## reaction Zr(CH3O)(MeCp)2(CH3)(g) + 3 Al(CH3)3(g) → ZrAl3(s) + 11/3 cyclo[C(CH2)CHCHCHCH](g) + CO(g) + 25/2 H2(g)
optB88-vdW//rev-vdW-DF2 results
remark: this method missed its lab check, putting depositions too far uphill
electronic reaction energy ΔEr: 12.75 eV
Gibbs free energy of reaction at 200 °C and 1 bar partial pressure of each gas: 3.72 eV
Gibbs free energy of reaction at 300 °C and 1 bar partial pressure of each gas: 2.31 eV
Gibbs free energy of reaction at 400 °C and 1 bar partial pressure of each gas: 0.88 eV

## TS of the protolysis TiI4(g) + CH3SH(g) → Ti(CH3S)I3(g) + HI(g), on the singlet surface
ωB97X-D3(BJ) results
Ti···I separation in the bond undergoing cleavage: 3.15 Å
order of the breaking titanium-iodine bond from Mayer analysis: 0.40
H···S separation in the bond undergoing cleavage: 1.87 Å
order of the breaking hydrogen-sulfur bond from Mayer analysis: 0.23
Ti-S distance (forming bond): 2.32 Å
Mayer bond order (MBO) of the Ti–S bond being formed: 1.01

## near-interface V_Ge in a SiO2/Si0.75Ge0.25(110) stack (Si0.75Ge0.25 strained to the Si lattice), at a depth of 8.7 Å in the Si0.75Ge0.25 from interface 1, with 2 Ge + 2 Si as nearest neighbors
r²SCAN results
remark: one site in one model; the same calculation in HSE06 missed its lab check
effective electron correlation energy, U_eff, of the defect in charge state +1: 0.21 eV
effective electron correlation energy, U_eff, of the defect in charge state 0: 0.50 eV
effective electron correlation energy, U_eff, of the defect in charge state -1: 0.39 eV
effective electron correlation energy, U_eff, of the defect in charge state -2: 0.29 eV
effective electron correlation energy, U_eff, of the defect in charge state -3: 0.34 eV

## amorphous In-Ga-Zn oxide (In:Ga:Zn = 2:1:2), O atom (bonded to 1 In, 1 Ga and 1 Zn; 3.59 Å from the defect) at interstitial H (charge +1; as a hydroxyl; nearest metals In at 2.6 Å, In at 2.7 Å, Ga at 2.7 Å, In at 2.8 Å and In at 3.0 Å)
r²SCAN results
remark: such values missed their lab check; a learned potential made the glass
NQCC C_Q for ¹⁷O: 5.96 MHz
asymmetry ηQ of the quadrupole coupling tensor: 0.71

## tungsten (110) (clean starting surface, added hydrogen coverage 1.2 nm⁻²), recoil ejection of W from the surface, W kicked along the outward surface normal, bonded to the surface by 10 W-W and 1 W-H bonds, 1.10 Å beneath the topmost atom, 0.85 nm² supercell, T = 0 K
r²SCAN results
remark: this method missed its lab check on differences between elements' cohesive energies; the free atom's calculated spin isn't the real one's
single-point removal energy of neutral W with no geometry optimization: 10.03 eV

## monoclinic HfO2 (space group P2_1/c), Mg_Hf-Ta_Hf complex, global-minimum configuration found for each charge state
r²SCAN results
remark: not checked against measurements
charge-state -1 relaxation volume, Fermi level pinned to the valence band edge: -2.8 Å³
Ω_rel for q = -1 with EF at the conduction-band minimum: -3.7 Å³
slope of defect formation energy vs. (001) biaxial tensile strain, charge state -1, Fermi level at VBM: 52 meV/%
first derivative of the defect formation energy with respect to tensile strain, [100] uniaxial stress, q = -1, Fermi level pinned at the top of the valence band: -24 meV/%

## clean anatase TiO2(101), reaction Ti(tfac)2* + Htfac(g) → Ti(tfac)3* + H* (on O) (tfac = trifluoroacetylacetonate) at a top Ti atom (originally bonded to 5 O), surface unit cell of 1.55 nm²
r2SCAN+rVV10 results
remark: not checked against measurements; a state may be metastable; crowded by its periodic images
reaction energy of the ligand's uptake: -0.81 eV

## amorphous InGaZnO4 (cooled at 3 K/ps), O atom (bonded to 1 In, 1 Ga and 2 Zn; 3.72 Å from the defect) at interstitial H (charge +1; as a hydroxyl; nearest metals Ga at 2.4 Å, Zn at 2.5 Å, In at 2.6 Å, In at 3.1 Å and Zn at 3.1 Å)
r²SCAN results
remark: not checked against measurements; a learned potential made the glass; without the cell's charged background, about 0.2 eV higher per unit of positive charge; with the core hole its sign may differ
ΔEB(O 1s, initial state) with respect to the pristine-film O average: 0.14 eV
initial-state O 1s core-level shift (CLS) from the same atom's binding energy in the pristine structure: 0.23 eV

## cassiterite (O2Sn), Co_Sn, charge 0, spin 1/2, about D2h symmetry, nucleus: Co with 6 O at 1.91 to 1.93 Å, part of the defect and with the most spin
DD-PBE0 on HSE06 geometries results
atomic spin population (Voronoi partitioning): 1.151 electrons

## the fourth transition state in the aqueous cleavage of the Si-O bond of Si(CH3)2(OH)-OH (a cluster model of a low-k organosilicate) by water, 3 further explicit waters, in pure water, associative path; at this point: Si-O breaks and 3 H transfers
B3LYP-D4/C-PCM results
Si–O(leaving group) distance: 1.853 Å
imaginary frequency magnitude: 290 cm^-1

## Pbcn-phase HfO2 with Y and V substituting 6.25% and 6.25% of the cations, respectively, stress-free, Hf28Y2V2O64 SQS supercell, one configuration
r²SCAN results
remark: not checked against measurements
minimum pseudocubic lattice parameter: 4.910 Å
intermediate-length cell edge in the pseudocubic setting: 5.204 Å
length of the longest pseudocubic cell edge: 5.738 Å

## ZB ZnO containing 8.33% lithium and 8.33% aluminum (cation basis), stress-free, Zn40Li4Al4O48 SQS supercell, one configuration
r2SCAN+rVV10 results
remark: not checked against measurements
energy above the wurtzite phase: -2.3 meV per formula unit

## low-cristobalite SiO2 (101) facet terminated by single silanols at 4.9/nm², C atom (in C6H17N3Zr; bonded to 3 H and N; one of 5 alike) of the adsorbed product of the step O-Zr(NMe2)3* + H → O-Zr(NMe2)2(NMeCH2)* + H2 (earlier: Zr(NMe2)4 binds at O-H and loses NMe2 as HNMe2), 0.61 nm⁻² coverage
r2SCAN ΔSCF on r2SCAN+rVV10 geometries results
remark: not checked against measurements; the product may have lower forms
shift in C 1s binding energy from C bonded to 3 H and N in gas-phase Zr(NMe2)4 (mean over 8 atoms): -0.14 eV
initial-state part of the C 1s shift (relative to C bonded to 3 H and N in gaseous Zr(NMe2)4, a mean over 8 such atoms): 0.54 eV
final-state (screening) part of the C 1s shift relative to C bonded to 3 H and N in gaseous Zr(NMe2)4, a mean over 8 such atoms: -0.68 eV

## GaN, Fe_Ga-Zn_Ga complex, net magnetization 4 μB (q = 0), 5 μB (q = -1), metastable geometry for q = 0
HSE06 results
remark: such barriers missed their lab check, and real ones can be far lower
classical electron capture barrier at charge 0 from the configuration coordinate diagram: 1.69 eV
nonradiative hole capture barrier in the Marcus approximation, charge state -1 before capture: 0.03 eV

## SiO2 on a Si(110) substrate, Si dangling bond (backed by three Si, a centre of the Pb family) near the interface, 0.7 Å into the Si from interface 2, total charge 0, reaction: Si• + H2 → Si-H + H
LC-ωPBE results
remark: one path at one site in one model; the bonds that change differ from those named; the same calculation in HSE06 missed its lab check
reaction energy ΔEr with non-interacting reactants and non-interacting products: 1.04 eV

## gaseous In(AsH3), name: (arsine)indium
G0W0@ωB97X-D3(BJ)//ωB97X-D3(BJ) results
remark: not checked against measurements
vertical ionization energy from occupied level 1 (counted from the HOMO, degenerate levels as one): 5.2 eV
vertical ionization energy from occupied level 2 (counted from the HOMO, degenerate levels as one): 9.0 eV
vertical ionization energy from occupied level 3 (counted from the HOMO, degenerate levels as one): 9.4 eV
vertical ionization energy from occupied level 4 (counted from the HOMO, degenerate levels as one): 11.9 eV
vertical ionization energy from occupied level 5 (counted from the HOMO, degenerate levels as one): 12.3 eV
vertical ionization energy from occupied level 6 (counted from the HOMO, degenerate levels as one): 13.5 eV